compound  functional  remark  electron work function [eV]
Ta(110) with Mo in a quarter of its top layer  RPBE  the added element's arrangement is assumed  4.52